Calculated properties

formula, space group, system, theory, remark, result
C2SiTa, P3m1, -, TPSS, -, density of states within about 0.4 eV of the Fermi level 0.304 states/eV per atom
CNZr2, P3m1, -, r2SCAN meta-GGA, -, density of states within about 0.4 eV of the Fermi level 0.231 states/eV per atom
tungsten molybdenum rhenium sulfide WMo2ReS8, Pmm2, "ε = +3% along [100], all other strain components zero", r2SCAN+D3(BJ), -, "density of states within about 0.4 eV of the Fermi level 0.252 states/eV per atom; energy relative to the unstrained cell 6.958 meV/atom; uniaxial stress, positive in tension 4.186 GPa"
Ni-Pt-Ag-Cu compound NiPtAg2Cu4, P4/mmm, (001) in-plane biaxial strain of +1.2%, r2SCAN meta-GGA, -, density of states within about 0.4 eV of the Fermi level 0.404 states/eV per atom
tungsten rhenium selenide W3ReSe8, P-6m2, pressure: 6 GPa, DFT-LDA, "doubtful: the average over energy may be far from the value at the Fermi level itself, and can even change the other way", density of states within about 0.4 eV of the Fermi level 0.230 states/eV per atom
hessite (silver telluride), -, -, DFT-LDA, -, density of states within about 0.4 eV of the Fermi level 0.151 states/eV per atom
CN2Ta2Zr, Cm, -, DFT-LDA, -, density of states within about 0.4 eV of the Fermi level 0.418 states/eV per atom
vanadium cobalt silicide VCoSi, Pnma, shear strain of +3.38% between the [001] and [010] directions, DFT (PBEsol), -, density of states within about 0.4 eV of the Fermi level 0.745 states/eV per atom; energy relative to the unstrained cell 5.455 meV/atom; shear stress 4.425 GPa
Ti-Nb-Ru-Al compound TiNb3Ru8Al4, R-3m, "+2.4% biaxial strain parallel to (0001), zero out-of-plane strain", MS2, -, "density of states within about 0.4 eV of the Fermi level 0.267 states/eV per atom; energy relative to the unstrained cell 27.53 meV/atom; mean in-plane stress, positive in tension 12.17 GPa"
magnesium cadmium cobalt oxide MgCd2CoO4, Cm, -4.5% uniaxial strain parallel to [001], r2SCAN meta-GGA, -, "density of states within about 0.4 eV of the Fermi level 0.259 states/eV per atom; largest spin moment on one atom 2.380 μB; energy relative to the unstrained cell 6.079 meV/atom; uniaxial stress, positive in tension -2.591 GPa"
In6Sb5N, P31m, "-3.6% biaxial strain in the (0001) plane, other dimensions held", r2SCAN meta-GGA, -, "density of states within about 0.4 eV of the Fermi level 0.072 states/eV per atom; energy relative to the unstrained cell 34.61 meV/atom; mean in-plane stress, positive in tension -5.306 GPa"
C2GeSi3, Cmc21, pressure: 8 GPa, DFT (PBEsol), doubtful, density of states within about 0.4 eV of the Fermi level 0.213 states/eV per atom
beta-copper(II) selenide, -, -, SCAN, -, density of states within about 0.4 eV of the Fermi level 0.347 states/eV per atom
tungsten rhenium oxide W2ReO9, Cmmm, -, DFT (PBE), -, density of states within about 0.4 eV of the Fermi level 0.135 states/eV per atom
MoGeSi, Pnma, -, DFT (PBEsol), -, density of states within about 0.4 eV of the Fermi level 0.123 states/eV per atom
Co6Ge3Si3Zr, P-6m2, -, DFT (PBEsol), -, density of states within about 0.4 eV of the Fermi level 0.670 states/eV per atom